Calculated properties

Within r2SCAN with HSE06 band edges, Tm_Ba in double perovskite Ba2TmNbO6 (remark: further charges may be stable) is found to have a zero-phonon transition energy for hole capture by the q = 0 defect of 3.91 eV, a relaxation energy for hole capture in charge state 0 of 0.89 eV, a mean energy of the phonons coupled to hole capture by a centre of charge 0 of 76 meV, a classical barrier ΔEb for non-radiative hole capture in the 0 charge state of 2.56 eV, a peak emission energy Eem for hole capture at charge 0 (if radiative) of 3.02 eV and a 300 K emission peak width (FWHM) for capture of a VBM hole by the 0 charge state of 0.65 eV. triclinic IrV2S6 (P-1, triclinic) was studied in r2SCAN+rVV10, where its ionisation energy of the monolayer equals 6.09 eV, its E_vac − E_CBM (monolayer) equals 5.26 eV, its layer thickness z_max − z_min from atomic coordinates equals 3.22 Å, its d_interlayer (bulk) equals 5.94 Å and its shortest interlayer contact equals 3.43 Å. Al_Ge in cubic Bi4Ge3O12 (I-43d, cubic) was studied in r2SCAN with HSE06 band edges (remark: further charges may be stable), where its PL FWHM (300 K, electron capture, initial charge 0) equals 0.63 eV. A (111) slab of G-phase Hf6Co16Si7 (outermost layer 3 Si, subsurface Co and, on the other side, outermost layer Co, subsurface 3 Co) was studied in r2SCAN, where its mean surface energy γ equals 2.55 J/m^2 and its average of the principal surface stresses (mean of both faces, tension positive) equals 1.6 N/m. A (010) slab of monoclinic Ba2MnSi2O7 (C2/c, monoclinic) (outermost layer 2 Ba, subsurface 2 O, from the bulk band edges) was studied in r2SCAN+U, where its ionization potential (IP) equals 3.00 eV. Within r2SCAN, a (001) slab of tetragonal Co4Ga3Al (P4/mmm, tetragonal) (outermost layer half a layer of Ga, subsurface Co, Ga, Co and Al) is found to have a vertical relaxation of surface gallium (negative towards the centre of the slab) of -0.16 Å. A (100) slab of L12 TaIr3 (outermost layer 2 Ir, subsurface TaIr) was studied in r2SCAN, where its WF equals 4.96 eV. Within r2SCAN, a (110) slab of cubic GdBe13 (Fm-3c, cubic) (outermost layer half a layer of GdBe, subsurface Be) is found to have a directionally averaged tensile surface stress of 1.5 N/m. Within r2SCAN+U+rVV10, VO(SeO3)·H2O (P-1) is found to have an E_vac − E_CBM (monolayer) of 3.32 eV, a layer thickness z_max − z_min from atomic coordinates of 5.21 Å, a d_interlayer (bulk) of 5.02 Å and a shortest interlayer contact of 1.82 Å. Within HSE06, the (10-1) surface of CoTi2O2(PO4)2 (P21/c) (ending in O over O, O, half a plane of P, O, O and Ti, from the bulk band edges) is found to have an ionization potential (IP) of 9.55 eV. Within r2SCAN, a (001) slab of tetragonal NbVO5 (P4/nmm, tetragonal) (outermost layer O, subsurface Nb and 4 O, from the bulk band edges) is found to have an electron affinity (EA) of 6.82 eV. Within r2SCAN+rVV10, a random mixed crystal of HfSiS0.25Se0.75 (P4/nmm, tetragonal) is found to have a formation energy from the elements of -1.17 eV/atom. Within r2SCAN with HSE06 band edges, Al vacancy in Mg3Al14O24 (Cm) (site 4b at 0.0 0.25 0.38) is found to have a PL FWHM (300 K, electron capture, initial charge -2) of 0.78 eV. Within r2SCAN, a (110) slab of monoclinic AgSiF5 (C2/c, monoclinic) (outermost layer F, subsurface F, from the bulk band edges) is found to have an ionization potential (IP) of 8.64 eV. O_i in monoclinic Zr5Ti7O24 (Pc, monoclinic) was studied in r2SCAN with HSE06 band edges, where its unpaired-electron count n_unp at a net charge of +4 equals 2, its unpaired-electron count n_unp at a net charge of +3 equals 1, its unpaired-electron count n_unp at a net charge of +2 equals 0.00, its unpaired-electron count n_unp at a net charge of +1 equals 1, its unpaired-electron count n_unp at a net charge of 0 equals 0.00 and its unpaired-electron count n_unp at a net charge of -2 equals 0.00. Within r2SCAN+rVV10 with HSE06 band edges, Zn on Se's site in MgZnSe2 (P3m1) (site 1a at 0 0 0.62, in the growth that favours it most) (remark: further charges may be stable) is found to have an energy of formation for net charge +2 with the electron chemical potential at the VBM of -0.21 eV, an energy of formation for net charge +1 with the electron chemical potential at the VBM of 1.23 eV, an energy of formation for net charge 0 with the electron chemical potential at the VBM of 3.08 eV, an energy of formation for net charge -1 with the electron chemical potential at the VBM of 5.47 eV and an energy of formation for net charge -2 with the electron chemical potential at the VBM of 8.49 eV.